Q: What does r²SCAN+rVV10 give for MgZr2O5 (space group P21/c)?
A: The magnetic moment is 0.00 μB/atom.

Task: estimate the r2SCAN result for HfMnZn$_2$ (space group P$\bar{6}$m2, no. 187).
Answer: magnetic moment 0.50 μB/atom

Q: What does r²SCAN+U give for FeRu(BO$_3$)$_2$ (space group R$\bar{3}$, no. 148)?
A: The magnetic moment is 0.40 μB/atom.

Task: estimate the HSEsol result for AgCuFe$_2$Se$_4$ (space group I$\bar{4}$, no. 82).
Answer: magnetic moment 0.00 μB/atom

Task: estimate the r²SCAN+rVV10 result for Na$_5$Cd$_4$ReO$_{10}$ (space group C2/m, no. 12).
Answer: magnetic moment 0.00 μB/atom

Q: What does r2SCAN give for V$_2$ZnSn$_2$ (space group P4/nmm, no. 129)?
A: The magnetic moment is 0.00 μB/atom.

Q: What does r2SCAN give for AgAlTe$_2$ (space group I$\bar{4}$2d, no. 122)?
A: The magnetic moment is 0.00 μB/atom.

Task: estimate the r2SCAN result for CaMgGe$_2$ (space group C2/m, no. 12).
Answer: magnetic moment 0.00 μB/atom

Q: What does r2SCAN give for Rb10MoAs14O2S2I2 (space group P1)?
A: The magnetic moment is 0.00 μB/atom.

Q: What does r²SCAN+rVV10 give for Ta$_3$Bi$_5$ (space group P4/mmm, no. 123)?
A: The magnetic moment is 0.00 μB/atom.

Q: What does r²SCAN+U give for CsCuF$_4$ (space group C2/c, no. 15)?
A: The magnetic moment is 0.00 μB/atom.

Q: What does r2SCAN give for Co$_2$Hf$_2$NbN$_5$ (space group P6$_3$/mmc, no. 194)?
A: The magnetic moment is 0.00 μB/atom.

Task: estimate the r²SCAN+rVV10 result for BAsF$_6$ (space group P1, no. 1).
Answer: magnetic moment 0.00 μB/atom

Q: What does r2SCAN give for Sr2RuO5 (space group P21/c)?
A: The magnetic moment is 0.00 μB/atom.

Task: estimate the r2SCAN result for MgTi2Au (space group P21/m).
Answer: magnetic moment 0.00 μB/atom

Q: What does r²SCAN+rVV10 give for CoC (space group P$\bar{3}$m1, no. 164) (remark: the magnetic order is undecided)?
A: The magnetic moment is 0.89 μB/atom.

Task: estimate the r2SCAN result for Li$_4$O(O$_2$) (space group Fddd, no. 70).
Answer: magnetic moment 0.00 μB/atom

Task: estimate the r²SCAN+U result for Sr2YCoO5 (space group P21).
Answer: magnetic moment 0.00 μB/atom

Q: What does r²SCAN+rVV10 give for SiO(NO$_3$)$_2$ (space group P2$_1$, no. 4)?
A: The magnetic moment is 0.00 μB/atom.

Q: What does r²SCAN+U give for rutile MnF$_2$?
A: The magnetic moment is 0.00 μB/atom.

Q: What does r2SCAN give for Ga$_3$WN$_5$ (space group R3m, no. 160)?
A: The magnetic moment is 0.00 μB/atom.

Task: estimate the r2SCAN result for CaSn$_2$ (space group R$\bar{3}$m, no. 166).
Answer: magnetic moment 0.00 μB/atom

Task: estimate the r²SCAN+rVV10 result for YPd$_3$Bi$_3$ (space group Cmc2$_1$, no. 36).
Answer: magnetic moment 0.00 μB/atom

Q: What does r2SCAN give for MgHfVN$_3$ (space group P2$_1$/m, no. 11)?
A: The magnetic moment is 0.00 μB/atom.